First-principles data

| Compound | Space group | System | Theory | Remark | Result |
|---|---|---|---|---|---|
| rhombohedral Mg3CdTeS3 | R3m, rhombohedral | +0.5% [11-20] uniaxial strain | r2SCAN50 | - | computed VBM–CBM gap 4.82 eV |
| rhombohedral Ti2GaN | R-3m, rhombohedral | - | r²SCAN | - | cell volume per atom 12.9 Å3/atom |
| tetragonal HfTiSn | I4mm, tetragonal | - | r²SCAN | - | DOS within ~0.2 eV of EF 0.775 states/eV per atom; avg. Fermi velocity vF 2.310 10⁵ m/s; direction-averaged Drude plasma frequency 2.463 eV; free-carrier plasma energy in the ab plane 2.058 eV; intraband plasma frequency ωp (E ∥ c) 3.120 eV; ρ × λ (directional average) 26.58 10⁻¹⁶ Ω m² |
| rhombohedral Al2Cu3Ge | R-3m, rhombohedral | - | HSE | doubtful: it includes the strain energy of another functional's geometry | heat of formation 0.02 eV atom⁻¹ |